Simulation summary

Crystal & Space group & System & Functional & Result \\
\hline
WCu5Al4 & P4/mmm & on the lattice of WRu5Al4 & DFT-r2SCAN & DOS near E$_{F}$ (about ±0.2 eV) 0.274 states/eV per atom \\
intermetallic Ni$_{2}$CuZn$_{4}$ & I4/mmm & - & TM & DOS near E$_{F}$ (about ±0.2 eV) 0.333 states/eV per atom \\
zirconium selenide (ZrSe$_{3}$) & P2$_{1}$/m & -2% uniaxial strain parallel to [010] & rVV10 & DOS near E$_{F}$ (about ±0.2 eV) 0.091 states/eV per atom; energy difference ΔE with respect to the unstrained lattice 3.597 meV per atom; uniaxial stress (tension positive) -2.277 GPa \\
Au3AgZn4 & R-3m & at 20 GPa & DFT-HSE06 & DOS near E$_{F}$ (about ±0.2 eV) 0.205 states/eV per atom \\
calcium magnesium gold silicide (CaMgAu$_{2}$Si) & I$\bar{4}$m2 & - & WC & DOS near E$_{F}$ (about ±0.2 eV) 0.515 states/eV per atom \\
intermetallic BaPdZnIn & R3m & constrained to the BaAuZnIn lattice & DFT (LDA) & DOS near E$_{F}$ (about ±0.2 eV) 0.598 states/eV per atom; mean magnitude of the group velocity on the Fermi surface 4.563 10⁵ m/s \\
ScRh2Pt & P4/mmm & - & PBEsol+SOC & DOS near E$_{F}$ (about ±0.2 eV) 0.872 states/eV per atom \\
EuC2 & I4/mmm & - & PBEsol+U & DOS near E$_{F}$ (about ±0.2 eV) 0.615 states/eV per atom; mean magnitude of the group velocity on the Fermi surface 1.853 10⁵ m/s; electron spin polarization in an energy window around E$_{F}$ 84.15 %; largest on-site spin moment 6.532 Bohr magnetons \\
intermetallic VNi$_{5}$ & C2/m & - & DFT-HSE06 & DOS near E$_{F}$ (about ±0.2 eV) 0.512 states/eV per atom; G$_{VRH}$ 88.85 GPa; Hill-averaged Young's modulus 235.9 GPa; Poisson's ratio (Voigt–Reuss–Hill average) 0.328; longitudinal wave velocity of the polycrystalline aggregate 6.226 km/s; polycrystalline transverse sound velocity 3.152 km/s \\
tungsten vanadium nitride (WV$_{3}$N$_{4}$) & Pmm2 & - & MS2 & DOS near E$_{F}$ (about ±0.2 eV) 0.318 states/eV per atom \\
intermetallic CaZn & Cmcm & - & DFT-r2SCAN & DOS near E$_{F}$ (about ±0.2 eV) 0.747 states/eV per atom; mean magnitude of the group velocity on the Fermi surface 4.970 10⁵ m/s \\
ZrMoC2 & P63/mmc & - & WC & DOS near E$_{F}$ (about ±0.2 eV) 0.038 states/eV per atom \\